First-principles data

1. Ca3Au2Ge3 (Cmcm, No. 63): r2SCAN unscreened plasma energy of the conduction electrons 3.32 eV, minimum unscreened ħω_p over polarizations 2.56 eV, lowest plasmon energy ħω_pl 13.18 eV, solar absorptivity of the opaque material 52 %, T_lum (film thickness 10 nm) 25 %, spectral width of the indefinite-permittivity range 0.00 eV
2. PdCu2Ga2 (C2/m): r2SCAN unscreened plasma energy of the conduction electrons 7.14 eV, minimum unscreened ħω_p over polarizations 6.16 eV, lowest plasmon energy ħω_pl 15.79 eV, LSPR quality factor −ε′/ε″ (λ = 633 nm) 0.63, solar absorptivity of the opaque material 30 %, T_lum (film thickness 10 nm) 29 %
3. Pd6Pt2Al (C2/m, No. 12): r2SCAN unscreened plasma energy of the conduction electrons 5.13 eV, minimum unscreened ħω_p over polarizations 3.84 eV, lowest plasmon energy ħω_pl 23.34 eV, LSPR quality factor −ε′/ε″ (λ = 633 nm) 0.67, solar absorptivity of the opaque material 28 %, T_lum (film thickness 10 nm) 23 %
4. Ni8RuS8 (Fm-3m, No. 225): r2SCAN unscreened plasma energy of the conduction electrons 2.62 eV, lowest plasmon energy ħω_pl 4.35 eV, width of the transparent region above the plasmon frequency 0.00 eV, solar absorptivity of the opaque material 46 %, T_lum (film thickness 10 nm) 21 %, average imaginary part of the interband relative permittivity (800–2500 nm) 21
5. Mg2InSn3 (P4/mmm, No. 123): r2SCAN unscreened plasma energy of the conduction electrons 7.96 eV, minimum unscreened ħω_p over polarizations 6.19 eV, lowest plasmon energy ħω_pl 12.51 eV, LSPR quality factor −ε′/ε″ (λ = 633 nm) 1.5, solar absorptivity of the opaque material 16 %, T_lum (film thickness 10 nm) 14 %
6. Ti2NiC (Cmcm, No. 63): r2SCAN unscreened plasma energy of the conduction electrons 4.19 eV, minimum unscreened ħω_p over polarizations 1.73 eV, lowest plasmon energy ħω_pl 11.62 eV, solar absorptivity of the opaque material 47 %, T_lum (film thickness 10 nm) 21 %, spectral width of the indefinite-permittivity range 0.07 eV
7. TiTa2Pd (P4mm, No. 99): r2SCAN unscreened plasma energy of the conduction electrons 5.16 eV, minimum unscreened ħω_p over polarizations 4.09 eV, lowest plasmon energy ħω_pl 13.32 eV, LSPR quality factor −ε′/ε″ (λ = 633 nm) 0.25, solar absorptivity of the opaque material 36 %, T_lum (film thickness 10 nm) 21 %
8. ScZrS2 (R3m, No. 160): r2SCAN unscreened plasma energy of the conduction electrons 3.55 eV, minimum unscreened ħω_p over polarizations 3.18 eV, lowest plasmon energy ħω_pl 20.00 eV, LSPR quality factor −ε′/ε″ (λ = 633 nm) 0.56, solar absorptivity of the opaque material 44 %, T_lum (film thickness 10 nm) 39 %
9. Y3Mg3Pd2Ga (P-62m, No. 189): r2SCAN unscreened plasma energy of the conduction electrons 3.79 eV, minimum unscreened ħω_p over polarizations 2.69 eV, lowest plasmon energy ħω_pl 12.02 eV, LSPR quality factor −ε′/ε″ (λ = 633 nm) 0.28, solar absorptivity of the opaque material 37 %, T_lum (film thickness 10 nm) 26 %
10. Ba3Lu2O7 (I4/mmm, No. 139): r2SCAN unscreened plasma energy of the conduction electrons 2.11 eV, minimum unscreened ħω_p over polarizations 0.40 eV, lowest plasmon energy ħω_pl 1.46 eV, width of the transparent region above the plasmon frequency 0.00 eV, LSPR quality factor −ε′/ε″ (λ = 633 nm) 0.69, solar absorptivity of the opaque material 65 %
11. Pt12In3Bi (P4/mmm, No. 123): r2SCAN unscreened plasma energy of the conduction electrons 2.64 eV, minimum unscreened ħω_p over polarizations 1.79 eV, lowest plasmon energy ħω_pl 20.00 eV, LSPR quality factor −ε′/ε″ (λ = 633 nm) 0.10, solar absorptivity of the opaque material 38 %, T_lum (film thickness 10 nm) 14 %
12. Ta5Ru4Rh (P4/mmm, No. 123): r2SCAN unscreened plasma energy of the conduction electrons 5.07 eV, minimum unscreened ħω_p over polarizations 4.15 eV, lowest plasmon energy ħω_pl 15.45 eV, solar absorptivity of the opaque material 40 %, T_lum (film thickness 10 nm) 17 %, spectral width of the indefinite-permittivity range 0.00 eV
13. YGa5 (Cmmm, No. 65): r2SCAN unscreened plasma energy of the conduction electrons 6.47 eV, minimum unscreened ħω_p over polarizations 5.37 eV, lowest plasmon energy ħω_pl 13.86 eV, LSPR quality factor −ε′/ε″ (λ = 633 nm) 0.75, solar absorptivity of the opaque material 23 %, T_lum (film thickness 10 nm) 10 %
14. ZrNiSi2 (Immm, No. 71): r2SCAN unscreened plasma energy of the conduction electrons 2.50 eV, minimum unscreened ħω_p over polarizations 2.00 eV, lowest plasmon energy ħω_pl 19.19 eV, solar absorptivity of the opaque material 46 %, T_lum (film thickness 10 nm) 23 %, spectral width of the indefinite-permittivity range 0.00 eV
15. La2PdGa3 (P6_3/mmc, No. 194): r2SCAN unscreened plasma energy of the conduction electrons 3.67 eV, minimum unscreened ħω_p over polarizations 3.43 eV, lowest plasmon energy ħω_pl 12.64 eV, LSPR quality factor −ε′/ε″ (λ = 633 nm) 0.01, solar absorptivity of the opaque material 39 %, T_lum (film thickness 10 nm) 16 %
16. Sc2Ni2In (Cmmm, No. 65): r2SCAN unscreened plasma energy of the conduction electrons 4.61 eV, minimum unscreened ħω_p over polarizations 2.70 eV, lowest plasmon energy ħω_pl 12.50 eV, LSPR quality factor −ε′/ε″ (λ = 633 nm) 0.05, solar absorptivity of the opaque material 41 %, T_lum (film thickness 10 nm) 28 %